Calculated properties

Task: estimate the HSEsol result for a two-dimensional structure of WTiSe4 (remark: doubtful: this k-mesh is coarse for a metal).
Answer: work function Φ 5.88 eV

Q: What does DFT (r2SCAN) give for a two-dimensional structure of ZrSnTe4 (uniaxial ε = +2.4% along the shortest lattice translation)?
A: The work function Φ is 5.37 eV.

Q: What does DFT-PBE give for a two-dimensional structure of HfVSe2Te2 (uniaxial ε = +2% along the shortest lattice translation) (remark: doubtful)?
A: The work function Φ is 5.21 eV.

Q: What does PBE+D3(BJ) give for a two-dimensional structure of ordered Sn0.5Ge0.5Bi2Se4 (remark: doubtful)?
A: The work function Φ is 5.66 eV.

Q: What does DFT-PBE give for a sheet of C (+1.5% uniaxial strain along a shortest lattice vector) (remark: doubtful)?
A: The work function Φ is 4.50 eV.

Task: estimate the MS2 result for a two-dimensional structure of NaF2 (remark: doubtful).
Answer: work function Φ 6.10 eV

Q: What does HSE03 give for a two-dimensional structure of VHfS2Se2 (remark: doubtful: this k-mesh is coarse for a metal)?
A: The work function Φ is 6.25 eV.

Task: estimate the WC result for a two-dimensional structure of SnSeTe.
Answer: work function Φ 4.97 eV

Task: estimate the DFT-PBEsol result for a two-dimensional structure of ordered ZrSnS0.5Se3.5 (in-plane uniaxial ε = +2.4%, ⊥ shortest lattice translation, other dimensions kept constant).
Answer: work function Φ 5.92 eV

Task: estimate the DFT-PBEsol result for a two-dimensional structure of NiOCl.
Answer: work function Φ 5.82 eV

Task: estimate the DFT-PBEsol result for a two-dimensional structure of ReSSe (with the lattice vectors of WSSe) (remark: doubtful).
Answer: work function Φ 4.22 eV

Task: estimate the PW91 result for a two-dimensional structure of TaSnS4.
Answer: work function Φ 5.66 eV